[r²SCAN+SOC] Y5PtZn4 (P4/mmm), (110) surface, 7.5 Å film: work function φ = 3.57 eV
[r2SCAN] BiSn₂Ba₃O₉ (P-3m1), neutral Bi on the Sn site, 30-atom supercell, elemental reference states: formation energy = 2.55 eV
[PBEsol] Heusler SnPd₂Er, (110) face, 4.7 Å thin film: net magnetization = 0.62 μB/atom
[M06-2X] ramsdellite titanium dioxide (Pnma): calculated width of the largest electronic gap close to EF = 7.523 eV, calculated energy of the lowest unoccupied state relative to the highest occupied state = 7.523 eV [expt.: TiO2 (phase not stated): band gap 3.0 eV (298 K)]